vdW-DF-cx gives FeNiB in Ima2, no. 46 a net spin moment of 0.7 μB/atom.